Calculated properties

crystal; space group; theory; result
AgNbS3; P-1; r²SCAN+rVV10; "24 component of the elastic stiffness tensor in Voigt notation 4.6 GPa; 25 component of the elastic stiffness tensor in Voigt notation 1.4 GPa; 26 component of the elastic stiffness tensor in Voigt notation -2.0 GPa; 34 component of the elastic stiffness tensor in Voigt notation -1.5 GPa; 35 component of the elastic stiffness tensor in Voigt notation -0.3 GPa; 36 component of the elastic stiffness tensor in Voigt notation -2.9 GPa"
NiSc; No. 221; r²SCAN; "11 component of the elastic stiffness tensor in Voigt notation 179 GPa; 12 component of the elastic stiffness tensor in Voigt notation 85.9 GPa; 44 component of the elastic stiffness tensor in Voigt notation 50.3 GPa"